Relaxed structures from a DFT study of these cases:
- the reaction Al(tfac)* + F* + Htfac(g) → Al(tfac)2* + HF(g) (tfac = trifluoroacetylacetonate) at a top Al atom (originally bonded to 5 F) on α-AlF3(01-12) at its fivefold site
- the reaction Al(tfac)2* + F* → Al vacancy + AlF(tfac)2(g) (tfac = trifluoroacetylacetonate) at a top Al atom (originally bonded to 5 F) on α-AlF3(01-12) at its fivefold site
- the reaction Al* + 3 F* → Al vacancy + AlF3(g) at a top Al atom (originally bonded to 5 F) on α-AlF3(01-12) at its fivefold site
- the reaction Al* + 3 F* + 2 Htfac(g) → Al vacancy + AlF(tfac)2(g) + 2 HF(g) (tfac = trifluoroacetylacetonate) at a top Al atom (originally bonded to 5 F) on α-AlF3(01-12) at its fivefold site
- the vacancy left by removing a top Al atom (originally bonded to 5 F) and 3 F on α-AlF3(01-12) at its fivefold site
- the etch reaction AlF3(s) + 2 Htfac(g) → AlF(tfac)2(g) + 2 HF(g) (tfac = trifluoroacetylacetonate) of bulk AlF3 (R-3c)
- a top Al atom (originally bonded to 5 F) carrying 1 tfac (the surface has 1 F fewer; tfac = trifluoroacetylacetonate) on α-AlF3(01-12) at its fivefold site
- a top Al atom (originally bonded to 5 F) carrying 2 tfac (the surface has 2 F fewer; tfac = trifluoroacetylacetonate) on α-AlF3(01-12) at its fivefold site

They can include metastable forms and reference structures, such as a clean host or a free molecule. Learned potentials proposed many of the starting structures, and made any amorphous part.

A slab (Al48C10F148H8O4), relaxed in r2SCAN+rVV10 with the first 56 atoms held:
218
Lattice="13.872 0 0 0.5614 13.8607 0 0 0 30" pbc="T T F"
F 6.68 0.451 6
F 13.616 0.451 6.001
F 3.353 3.916 6
F 10.285 3.914 6.001
F 6.958 7.379 6.001
F 13.898 7.383 6
F 3.633 10.847 6
F 10.57 10.849 6
F 1.965 0.369 7.363
F 8.901 0.369 7.363
F 3.991 1.794 7.396
F 10.927 1.794 7.397
F 5.574 3.834 7.363
F 12.509 3.834 7.362
F 0.663 5.26 7.395
F 7.6 5.259 7.396
F 2.246 7.3 7.363
F 9.181 7.299 7.362
F 4.272 8.725 7.396
F 11.207 8.725 7.395
F 5.854 10.765 7.363
F 12.791 10.765 7.363
F 0.944 12.19 7.396
F 7.88 12.19 7.396
Al 0.153 0.141 7.579
Al 7.089 0.141 7.579
Al 3.762 3.606 7.579
Al 10.697 3.606 7.58
Al 0.434 7.072 7.579
Al 7.37 7.071 7.579
Al 4.042 10.536 7.579
Al 10.978 10.537 7.579
Al 3.605 0.18 7.966
Al 10.541 0.18 7.967
Al 0.277 3.646 7.966
Al 7.214 3.645 7.967
Al 3.886 7.111 7.966
Al 10.822 7.111 7.965
Al 0.559 10.576 7.966
Al 7.494 10.576 7.966
F 6.93 1.913 8.076
F 13.866 1.913 8.076
F 2.002 3.298 8.083
F 8.938 3.297 8.086
F 3.603 5.378 8.076
F 10.539 5.378 8.075
F 5.611 6.763 8.085
F 12.546 6.763 8.082
F 7.211 8.843 8.075
F 14.147 8.843 8.077
F 2.283 10.227 8.084
F 9.219 10.228 8.083
F 3.883 12.308 8.076
F 10.819 12.308 8.077
F 5.891 13.693 8.084
F 12.827 13.693 8.084
F 4.143 3.33 9.412
F 0.809 6.804 9.418
F 7.731 6.82 9.45
F 4.416 10.271 9.423
F 11.364 10.262 9.412
F 1.104 13.729 9.412
F 8.029 13.731 9.417
F 11.052 3.366 9.49
F 3.289 0.608 9.613
F 10.222 0.627 9.61
F 6.933 4.067 9.619
F 13.828 4.071 9.613
F 3.575 7.546 9.61
F 10.523 7.514 9.619
F 7.17 10.991 9.613
F 14.118 10.999 9.616
F 12.399 0.601 10.849
F 9.343 10.992 10.846
F 11.495 12.419 10.833
F 5.456 0.6 10.878
F 0.684 2.019 10.876
F 7.609 2.009 10.863
F 2.131 4.063 10.857
F 4.273 5.48 10.858
F 11.23 5.469 10.946
F 5.736 7.534 10.908
F 12.675 7.528 10.89
F 0.939 8.945 10.89
F 7.877 8.943 10.916
F 2.404 10.992 10.884
F 4.551 12.414 10.876
F 9.087 4.069 11.003
Al 0.274 0.276 11.115
Al 7.214 0.276 11.133
Al 3.885 3.742 11.119
Al 0.551 7.204 11.132
Al 4.16 10.672 11.139
Al 11.091 10.677 11.119
Al 7.487 7.2 11.205
Al 3.745 0.281 11.343
Al 10.683 0.283 11.331
Al 0.42 3.75 11.333
Al 10.833 3.749 11.275
Al 4.024 7.212 11.338
Al 7.632 10.673 11.344
Al 7.356 3.737 11.357
Al 10.956 7.201 11.359
Al 0.691 10.674 11.351
F 3.489 2.044 11.61
F 5.592 3.409 11.593
F 12.567 3.401 11.65
F 7.082 5.487 11.617
F 14.044 5.507 11.612
F 2.266 6.882 11.587
F 9.216 6.869 11.604
F 3.765 8.977 11.615
F 10.709 8.973 11.597
F 5.873 10.361 11.616
F 12.809 10.363 11.61
F 7.381 12.442 11.596
F 14.32 12.44 11.61
F 2.551 13.817 11.608
F 9.493 13.814 11.606
F 10.443 2.034 11.664
F 13.835 0.746 12.841
F 10.789 11.203 12.832
F 6.905 0.731 12.873
F 3.566 4.207 12.854
F 7.213 7.619 12.938
F 14.131 7.635 12.886
F 3.848 11.151 12.874
F 4.375 6.918 13.046
F 11.656 13.833 13.038
F 4.129 0.004 13.068
F 7.705 3.38 13.059
F 0.844 3.536 13.068
F 10.631 4.21 13.077
F 11.377 6.881 13.073
F 1.068 10.38 13.075
F 8.042 10.449 13.052
F 11.529 9.124 14.128
F 9.37 7.636 14.25
F 7.862 5.541 14.273
F 1.253 12.516 14.342
F 2.12 0.627 14.43
F 9.071 0.649 14.428
F 4.268 2.134 14.4
F 11.24 2.105 14.363
F 5.721 4.087 14.406
F 2.394 7.56 14.357
F 4.544 9.082 14.406
F 6.012 11.069 14.41
F 8.174 12.548 14.423
Al 0.382 0.376 14.465
Al 7.325 0.417 14.52
Al 3.994 3.877 14.489
F 12.731 4.212 14.452
Al 0.664 7.381 14.538
Al 4.283 10.816 14.513
Al 11.206 10.822 14.467
F 12.96 11.036 14.481
F 0.93 5.625 14.702
Al 7.642 7.292 14.672
Al 10.846 0.396 14.85
Al 10.992 3.856 14.847
Al 11.068 7.469 14.808
Al 3.897 0.391 14.899
Al 0.564 3.829 14.875
Al 7.504 3.859 14.854
Al 4.164 7.321 14.875
Al 0.861 10.804 14.915
Al 7.787 10.779 14.891
F 0.227 2.036 15.035
F 5.901 6.991 15.007
F 7.427 9.033 15.044
F 12.653 0.042 15.071
F 5.686 0.088 15.097
F 7.176 2.049 15.143
F 2.361 3.518 15.067
F 9.261 3.548 15.084
F 3.82 5.503 15.117
F 12.888 7.134 15.073
F 2.656 10.495 15.092
F 9.601 10.471 15.06
F 4.137 12.464 15.142
F 11.07 12.462 15.081
F 0.577 9.011 15.184
O 10.752 5.727 15.579
F 10.878 8.241 16.306
O 8.052 6.934 16.393
F 10.623 0.722 16.477
F 3.586 0.839 16.486
O 11.471 3.387 16.549
F 7.186 4.255 16.459
F 3.799 7.714 16.457
F 7.521 11.207 16.48
F 0.628 11.28 16.496
O 0.372 3.935 16.647
C 10.776 5.809 16.942
H 12.905 5.537 17.038
C 8.369 6.271 17.393
C 11.752 2.797 17.619
C 0.339 3.126 17.649
C 12.09 5.947 17.62
H 2.246 2.214 17.655
C 9.65 5.807 17.721
H 12.253 7.018 17.766
F 9.396 2.573 17.96
F 6.083 6.33 18.038
C 13.026 2.57 18.137
C 1.636 2.841 18.319
H 2.185 3.773 18.464
C 7.312 6.199 18.514
C 10.57 2.462 18.558
H 12.061 5.484 18.606
H 9.805 5.609 18.773
H 13.083 1.994 19.05
F 10.684 1.266 19.125
F 7.402 5.06 19.205
H 1.514 2.322 19.266
F 7.544 7.217 19.37
F 10.599 3.382 19.566

A slab (Al48C10F148H8O4), relaxed in r2SCAN+rVV10 with the first 56 atoms held:
218
Lattice="13.872 0 0 0.5614 13.8607 0 0 0 30" pbc="T T F"
F 6.68 0.451 6
F 13.616 0.451 6.001
F 3.353 3.916 6
F 10.285 3.914 6.001
F 6.958 7.379 6.001
F 13.898 7.383 6
F 3.633 10.847 6
F 10.57 10.849 6
F 1.965 0.369 7.363
F 8.901 0.369 7.363
F 3.991 1.794 7.396
F 10.927 1.794 7.397
F 5.574 3.834 7.363
F 12.509 3.834 7.362
F 0.663 5.26 7.395
F 7.6 5.259 7.396
F 2.246 7.3 7.363
F 9.181 7.299 7.362
F 4.272 8.725 7.396
F 11.207 8.725 7.395
F 5.854 10.765 7.363
F 12.791 10.765 7.363
F 0.944 12.19 7.396
F 7.88 12.19 7.396
Al 0.153 0.141 7.579
Al 7.089 0.141 7.579
Al 3.762 3.606 7.579
Al 10.697 3.606 7.58
Al 0.434 7.072 7.579
Al 7.37 7.071 7.579
Al 4.042 10.536 7.579
Al 10.978 10.537 7.579
Al 3.605 0.18 7.966
Al 10.541 0.18 7.967
Al 0.277 3.646 7.966
Al 7.214 3.645 7.967
Al 3.886 7.111 7.966
Al 10.822 7.111 7.965
Al 0.559 10.576 7.966
Al 7.494 10.576 7.966
F 6.93 1.913 8.076
F 13.866 1.913 8.076
F 2.002 3.298 8.083
F 8.938 3.297 8.086
F 3.603 5.378 8.076
F 10.539 5.378 8.075
F 5.611 6.763 8.085
F 12.546 6.763 8.082
F 7.211 8.843 8.075
F 14.147 8.843 8.077
F 2.283 10.227 8.084
F 9.219 10.228 8.083
F 3.883 12.308 8.076
F 10.819 12.308 8.077
F 5.891 13.693 8.084
F 12.827 13.693 8.084
F 4.144 3.33 9.414
F 0.807 6.804 9.416
F 7.73 6.817 9.447
F 4.415 10.27 9.423
F 11.364 10.262 9.409
F 1.103 13.732 9.414
F 8.03 13.73 9.416
F 11.048 3.367 9.497
F 3.288 0.606 9.614
F 10.22 0.631 9.609
F 6.94 4.064 9.622
F 13.832 4.067 9.615
F 3.579 7.546 9.609
F 10.526 7.512 9.618
F 7.167 10.991 9.612
F 14.117 11 9.615
F 12.399 0.604 10.845
F 9.34 10.993 10.841
F 11.494 12.419 10.825
F 5.455 0.597 10.873
F 0.684 2.021 10.889
F 7.612 2.008 10.866
F 2.135 4.064 10.867
F 4.281 5.477 10.858
F 11.228 5.466 10.95
F 5.737 7.533 10.908
F 12.676 7.531 10.904
F 0.941 8.947 10.881
F 7.875 8.942 10.915
F 2.403 10.991 10.887
F 4.549 12.412 10.878
F 9.089 4.069 11.022
Al 0.273 0.277 11.119
Al 7.213 0.274 11.129
Al 3.889 3.741 11.123
Al 0.556 7.207 11.13
Al 4.159 10.67 11.138
Al 11.088 10.678 11.115
Al 7.486 7.197 11.199
Al 3.743 0.279 11.345
Al 10.684 0.284 11.325
Al 10.835 3.749 11.29
Al 0.421 3.754 11.34
Al 4.026 7.209 11.336
Al 7.63 10.672 11.342
Al 7.358 3.733 11.362
Al 10.953 7.2 11.358
Al 0.688 10.674 11.352
F 3.491 2.042 11.612
F 5.598 3.403 11.595
F 7.082 5.484 11.62
F 14.043 5.512 11.608
F 2.273 6.874 11.577
F 9.211 6.867 11.597
F 3.766 8.974 11.614
F 10.702 8.974 11.588
F 5.872 10.36 11.616
F 12.805 10.363 11.609
F 7.381 12.441 11.596
F 14.317 12.44 11.608
F 2.548 13.817 11.61
F 9.493 13.812 11.603
F 10.444 2.033 11.672
F 12.567 3.403 11.657
F 13.827 0.737 12.847
F 10.783 11.212 12.825
F 6.892 0.73 12.866
F 3.588 4.207 12.858
F 7.215 7.614 12.934
F 14.18 7.645 12.88
F 3.848 11.143 12.874
F 4.37 6.92 13.049
F 11.67 13.83 13.029
F 4.12 0.001 13.07
F 7.708 3.374 13.071
F 0.833 3.555 13.075
F 10.638 4.207 13.106
F 11.344 6.866 13.068
F 1.059 10.382 13.079
F 8.041 10.449 13.051
F 11.499 9.127 14.086
F 7.865 5.529 14.278
F 9.37 7.625 14.263
F 2.108 0.623 14.442
F 9.066 0.645 14.36
F 4.264 2.126 14.403
F 11.24 2.104 14.375
F 5.726 4.069 14.446
F 2.407 7.562 14.398
F 4.546 9.076 14.419
F 6.011 11.065 14.411
F 1.231 12.518 14.353
F 8.175 12.542 14.438
Al 0.369 0.38 14.478
Al 7.323 0.41 14.506
Al 3.99 3.865 14.5
F 12.735 4.241 14.468
Al 0.671 7.382 14.543
Al 4.279 10.811 14.512
Al 11.197 10.816 14.459
F 12.949 11.019 14.498
F 0.93 5.634 14.739
Al 7.641 7.287 14.66
Al 10.832 0.391 14.828
Al 11.075 7.481 14.805
Al 3.889 0.385 14.907
Al 0.561 3.835 14.896
Al 7.515 3.848 14.862
Al 11.017 3.847 14.885
Al 4.17 7.311 14.879
Al 0.855 10.801 14.924
Al 7.782 10.773 14.889
F 0.205 2.047 15.024
F 2.352 3.516 15.04
F 5.906 6.967 14.996
F 12.87 7.162 14.962
F 7.421 9.026 15.035
F 5.688 0.087 15.087
F 12.636 0.051 15.092
F 9.281 3.565 15.125
F 3.823 5.495 15.121
F 2.652 10.491 15.09
F 9.595 10.466 15.062
F 4.134 12.455 15.138
F 11.061 12.458 15.065
F 7.204 2.036 15.156
F 0.581 9.008 15.196
O 10.788 5.761 15.682
F 10.931 8.272 16.295
F 10.524 0.71 16.445
O 8.064 6.93 16.371
F 3.596 0.812 16.493
F 7.222 4.228 16.48
F 3.88 7.69 16.482
F 7.519 11.178 16.488
F 0.63 11.278 16.505
O 11.563 3.398 16.559
O 0.438 3.902 16.68
C 10.691 5.884 17.024
F 13.093 6.105 17.18
C 8.25 6.316 17.432
C 11.739 2.742 17.624
C 0.304 3.109 17.672
C 9.578 5.903 17.791
F 2.668 3.23 17.88
C 11.966 6.098 17.881
H 9.641 2.583 17.967
H 6.199 6.377 17.969
C 13.045 2.457 18.101
C 7.167 6.24 18.445
C 10.576 2.418 18.495
F 11.892 7.251 18.549
C 1.546 3.042 18.577
H 10.634 1.385 18.832
F 12.076 5.133 18.825
H 9.75 5.836 18.86
H 13.125 1.867 19.003
H 7.208 5.297 18.986
F 1.639 1.879 19.227
H 7.32 7.054 19.163
H 10.623 3.061 19.379
F 1.47 4.025 19.497
